* CsTi3Pb2Bi3 (P-3m1): r2SCAN+rVV10 (remark: the magnetic order is undecided) largest atomic moment 0.72 μB, magnetisation 0.10 T, size of the spin polarisation at Fermi level 38 %, lead of parallel spins over the best other order 1 meV per magnetic atom
* FeCo4As4 (I4/m): r²SCAN largest atomic moment 3.17 μB, magnetisation 0.70 T, size of the spin polarisation at Fermi level 100 %, lead of parallel spins over the best other order 6 meV per magnetic atom
* Cu3NiTe8 (R-3): r²SCAN largest atomic moment 0.67 μB, magnetisation 0.03 T, size of the spin polarisation at Fermi level 24 %, lead of parallel spins over the best other order 17 meV per magnetic atom
* K2FeSi3O9 (P-1): r2SCAN+U (remark: the magnetic order is undecided) largest atomic moment 3.52 μB, magnetisation 0.24 T, lead of parallel spins over the best other order 0.0 meV per magnetic atom